wurtzite GaN, In–Mg defect pair (InGa–MgGa), charge 0, spin 1/2, about C1 symmetry, nucleus: Ga with 4 N at 1.91 to 1.96 Å, 1.91 Å from the atom with the most spin, the 3rd highest in isotropic coupling's size of 3 such by DD-PBE0 on HSE06 geometries (remark: may not be the lowest state of this charge; the cell is far too small for this state; sensitive to the k-mesh) => ⁶⁹Ga quadrupole coupling constant -8.96 MHz, ∫(ρ↑ − ρ↓) dV over the atom's Voronoi cell -0.002 electrons
beta-Ga2O3 in C2/m, No. 12, interstitial C (C_i), charge +1, spin 1/2, about C1 symmetry, nucleus: Ga with 3 O at 1.82 to 1.86 Å and 1 C at 1.89 Å, 1.89 Å from the atom with the most spin by DD-PBE0 on HSE06 geometries (remark: this charge is never the stable one; the sign means little, as η is near 1) => ⁶⁹Ga quadrupole coupling constant -34.4 MHz